Within DFT (r2SCAN), orthorhombic AgScSnSe3 (Cmcm) is found to have a mean Bader charge (Ag) of 0.22 e, a mean Bader charge (Sc) of 1.81 e, a mean Bader charge (Sn) of 0.95 e and a mean Bader charge (Se) of -1.00 e.